{"formula": "MoSe2/GeH bilayer", "xc": "HSE06 with r2SCAN's spin-orbit shift", "computed Eg(GeH) [eV]": 1.952, "computed Eg(MoSe2) [eV]": 1.795}
{"formula": "PtS2 on WS2", "xc": "HSE06 with r2SCAN's spin-orbit shift", "computed Eg(WS2) [eV]": 2.044, "computed Eg(PtS2) [eV]": 2.621}
{"formula": "WSTe/WS2 bilayer", "xc": "HSE06 with r2SCAN's spin-orbit shift", "computed Eg(WS2) [eV]": 2.044, "computed Eg(WSTe) [eV]": 1.649}
{"formula": "ZrSeS on MoS2", "xc": "HSE06 with r2SCAN's spin-orbit shift", "computed Eg(MoS2) [eV]": 2.074, "computed Eg(ZrSeS) [eV]": 1.376}
{"formula": "BiOBr on In2Se3-oct", "xc": "HSE06 with r2SCAN's spin-orbit shift", "computed Eg(In2Se3-oct) [eV]": 1.504, "computed Eg(BiOBr) [eV]": 3.083}
{"formula": "GaS on Mo0.25W0.75Se2", "xc": "HSE06 with r2SCAN's spin-orbit shift", "computed Eg(Mo0.25W0.75Se2) [eV]": 1.741, "computed Eg(GaS) [eV]": 3.297}
{"formula": "ZrS2 on PtSe2", "xc": "HSE06 with r2SCAN's spin-orbit shift", "computed Eg(PtSe2) [eV]": 1.741, "computed Eg(ZrS2) [eV]": 1.981}
{"formula": "BiOBr on MgAl2Se4", "xc": "HSE06 with r2SCAN's spin-orbit shift", "computed Eg(MgAl2Se4) [eV]": 2.101, "computed Eg(BiOBr) [eV]": 3.083}
{"formula": "WSeTe/PdS2 bilayer", "xc": "HSE06 with r2SCAN's spin-orbit shift", "computed Eg(PdS2) [eV]": 2.214, "computed Eg(WSeTe) [eV]": 1.493}
{"formula": "SnSe2 on HfSeS", "xc": "HSE06 with r2SCAN's spin-orbit shift", "computed Eg(HfSeS) [eV]": 1.411, "computed Eg(SnSe2) [eV]": 1.452}
{"formula": "GaTe/BiOBr bilayer", "xc": "HSE06 with r2SCAN's spin-orbit shift", "computed Eg(BiOBr) [eV]": 3.083, "computed Eg(GaTe) [eV]": 2.105}
{"formula": "Mo0.5W0.5Te2 on WSe2", "xc": "HSE06 with r2SCAN's spin-orbit shift", "computed Eg(WSe2) [eV]": 1.720, "computed Eg(Mo0.5W0.5Te2) [eV]": 1.286}
{"formula": "ZrSe2/WSTe bilayer", "xc": "HSE06 with r2SCAN's spin-orbit shift", "remark": "unreliable, as it has next to no gap", "computed Eg(WSTe) [eV]": 1.649, "computed Eg(ZrSe2) [eV]": 1.075}
{"formula": "WSeTe/PtSeTe bilayer", "xc": "HSE06 with r2SCAN's spin-orbit shift", "computed Eg(PtSeTe) [eV]": 1.131, "computed Eg(WSeTe) [eV]": 1.493}
{"formula": "MoTe2/GaS bilayer", "xc": "HSE06 with r2SCAN's spin-orbit shift", "computed Eg(GaS) [eV]": 3.297, "computed Eg(MoTe2) [eV]": 1.367}
{"formula": "Mo0.75W0.25Te2/PtTeS bilayer", "xc": "HSE06 with r2SCAN's spin-orbit shift", "remark": "unreliable, as it has next to no gap", "computed Eg(PtTeS) [eV]": 1.230, "computed Eg(Mo0.75W0.25Te2) [eV]": 1.328}
{"formula": "GaS/ZrNI bilayer", "xc": "HSE06 with r2SCAN's spin-orbit shift", "computed Eg(ZrNI) [eV]": 1.168, "computed Eg(GaS) [eV]": 3.297}
{"formula": "WS2/ZnPS3 bilayer", "xc": "HSE06 with r2SCAN's spin-orbit shift", "computed Eg(ZnPS3) [eV]": 3.430, "computed Eg(WS2) [eV]": 2.044}
{"formula": "Sb2Te3/InSe bilayer", "xc": "HSE06 with r2SCAN's spin-orbit shift", "computed Eg(InSe) [eV]": 2.388, "computed Eg(Sb2Te3) [eV]": 0.718}
{"formula": "WSeTe on WTeS", "xc": "HSE06 with r2SCAN's spin-orbit shift", "computed Eg(WTeS) [eV]": 1.649, "computed Eg(WSeTe) [eV]": 1.493}
{"formula": "HfSSe on CdI2", "xc": "HSE06 with r2SCAN's spin-orbit shift", "computed Eg(CdI2) [eV]": 3.116, "computed Eg(HfSSe) [eV]": 1.411}
{"formula": "SnS/arsenene bilayer", "xc": "HSE06 with r2SCAN's spin-orbit shift", "computed Eg(arsenene) [eV]": 2.117, "computed Eg(SnS) [eV]": 2.126}
{"formula": "HfNI/ZrNBr bilayer", "xc": "HSE06 with r2SCAN's spin-orbit shift", "computed Eg(ZrNBr) [eV]": 2.579, "computed Eg(HfNI) [eV]": 1.367}
{"formula": "MoS2/ZrSe2 bilayer", "xc": "HSE06 with r2SCAN's spin-orbit shift", "computed Eg(ZrSe2) [eV]": 1.075, "computed Eg(MoS2) [eV]": 2.074}